First-principles data

r2SCAN gives Mn7Fe [P4/mmm] a magnetic moment per atom of 0.64 μB per atom. r2SCAN predicts that PrPd2PtB [P4mm] has a bulk modulus B0 of 155 GPa. r2SCAN+rVV10 predicts that Sr(C3HO4N4)2·4H2O [C2/c] has a shear modulus G of 11 GPa and a Young's modulus of 30 GPa. r2SCAN+U gives NiAsO₃ [P1, No. 1] a calculated Eg^dir of 3.33 eV. r2SCAN+rVV10 predicts that MoAl31Bi16P16 [C2] has a formation energy from the elements of -0.25 eV per atom. the study of a defect (r2SCAN, against HSE06's band edges) gives an interstitial chlorine atom in Ag₄CdGe₂S₇ [Cc, No. 9] a defect formation energy (DFE) with EF at the center of the band gap, under defect-favoring growth conditions of 1.79 eV and an energy to form the interstitial from its elemental reservoir at a mid-gap Fermi level of 0.59 eV. r2SCAN gives MgZn2-type KAg₂ a magnetic moment per atom of 0.00 μB per atom. r2SCAN gives the (001) surface of Ti₄TaGe₃ [I4/mcm, No. 140] a work function Φ of 3.80 eV. r2SCAN+rVV10 predicts that Fr₃As₂Cl₉ [Pnma, No. 62] has a frequency of the lowest-lying optic mode at the zone centre of 22 cm-1 and an ω_max(Γ) with LO–TO splitting of 323 cm-1. r2SCAN gives TbTiP [P4/nmm, No. 129] a volume per atom of 19.0 A^3/atom. r2SCAN predicts that Sr5SnNb36O96 [C2] has a magnetic moment per atom of 0.00 μB per atom. r2SCAN+rVV10 predicts that diamond cubic Sn (without spin polarization) has a bulk modulus B0 of 45 GPa. Measurements on Sn (α (diamond cubic), Fd-3m) find a bulk modulus of 42.6 GPa. r2SCAN predicts that the (0001) surface of Ba₈Pt₈WTe₇O₄₈ [P312, No. 149] has a surface formation energy of 0.88 J m⁻². r2SCAN gives Ca₂AuSi₃ [Fmmm, No. 69] a volume per atom of 21.2 A^3/atom. r2SCAN predicts that Ni₂ZrGe [P2₁/c, No. 14] has a formation energy from the elements of -0.60 eV per atom. r2SCAN+rVV10 predicts that a neutral S vacancy in TlHf4S8 [R-3m] has a change in total cell magnetization due to one vacancy of 0.00 μB.